With r2SCAN, we obtain for interstitial H in a stack of amorphous HfO2 sandwiched between TaN(001) electrodes (interface 1, 7.7 Å from the electrode's outermost plane, within the amorphous HfO2, 8.0×10¹³ per cm²) (remark: one site in one model) a change in the electrode's Bader electron count caused by the defect of -0.06, a Bader partial charge of H of -0.52 e and a nearest-neighbour distance of the H atom (H–Hf) of 1.93 Å. With r2SCAN, we obtain for an O vacancy in a stack of monoclinic HfO2(010) between TiN(001) electrodes (4.3 Å from the electrode's outer plane at interface 1, in the monoclinic HfO2, at a site bonded to 3 Hf, 9.4×10¹³ per cm²) (remark: one site in one model) a change in the electrode's Bader electron count caused by the defect of -0.02 and a shortest cross-vacancy Hf-Hf distance of 3.46 Å. With LAK, we obtain for an O vacancy in a stack of monoclinic HfO2(010) between Pt(111) electrodes (2.1 Å from the electrode's outer plane at interface 1, at a site bonded to 2 Hf + 1 Pt, 9.4×10¹³ per cm²) (remark: one site in one model; run without spin) a change in the electrode's Bader electron count caused by the defect of 0.93. With PBEsol, we obtain for B_i in an m-ZrO2(010) stack between TiN(001) electrodes with 5.5 O/nm² in excess (interface 1, 1.2 Å from the electrode's surface plane, 9.2×10¹³ /cm²) (remark: one site in one model) a change in the electrode's Bader electron count caused by the defect of 1.44 and a Bader partial charge of B of 2.28 e. With HSE06, we obtain for H_O in the Ti3AlC(001)–m-HfO2(001)–Ti3AlC(001) capacitor stack (1.6 Å from the outermost atomic plane of the electrode at interface 1, coordinated by 2 Hf and 1 Ti, 7.5×10¹³ cm⁻²) (remark: one site in one model; run without spin) a change in the electrode's Bader electron count caused by the defect of -0.13 and a Bader partial charge of H of -0.78 e. With PBEsol, we obtain for B_i defect in an MIM stack, Mo(110)/a-Al2O3/Mo(110) (interface 1, 1.6 Å from the electrode's surface plane, 8.9×10¹³ /cm²) (remark: one site in one model) a change in the electrode's Bader electron count caused by the defect of -0.78 and a Bader partial charge of B of -1.94 e.